DFT results

## Al₃Mg₃PdSn₂ (P-62m)
vdW-DF3-opt2 results
ΔE_f: -0.30 eV per atom

## Hf₃Si₄Ta₄Ti (Amm2)
PET-OMAD-S (machine-learned potential) results
ΔE_f: -0.67 eV per atom

## TiAlN2 (R-3m)
r2SCAN results
ΔE_f: -1.62 eV per atom

## WMoS2Se2 (Pmc21)
LDA results
remark: doubtful: it includes the strain energy of another functional's geometry
ΔE_f: -0.87 eV per atom

## baddeleyite-type NOTa
HSE06 results
ΔE_f: -2.03 eV per atom

## ε-Al₈Fe₅
PBEsol results
ΔE_f: -0.29 eV per atom

## Ag₅AuSb₄Sn₄ (P-1)
PBEsol results
ΔE_f: 0.01 eV per atom

## CuFe₂Ni₂Ru (C2)
PBEsol results
ΔE_f: 0.09 eV per atom

## Ba4O3 (P-43m)
MACE-MPA-0 (machine-learned potential) results
ΔE_f: -2.14 eV per atom

## Sr2SiF8 (C2/m)
PET-MAD-S 1.6 (machine-learned potential) results
ΔE_f: -3.92 eV per atom

## Ag₂CuTaTe₄ (P-42m)
PBEsol results
ΔE_f: -0.19 eV per atom

## AsBiRb₆ (P-6m2)
optB88-vdW results
remark: doubtful: it includes the strain energy of another functional's geometry
ΔE_f: -0.40 eV per atom

## Hf4Ta3MoGe4 (Pm)
MACE-MPA-0 (machine-learned potential) results
ΔE_f: -0.58 eV per atom

## GaLiMn₂O₆ (R3)
N12 results
remark: doubtful: it includes the strain energy of another functional's geometry
ΔE_f: -1.72 eV per atom

## BiCdO₃ (R3)
PBEsol results
ΔE_f: -1.06 eV per atom

## As₅Sb₃Te₆ (Pm)
SCAN+rVV10 results
remark: doubtful: it relaxed to a cell whose proportions differ from the given one's by over 8%
ΔE_f: 0.00 eV per atom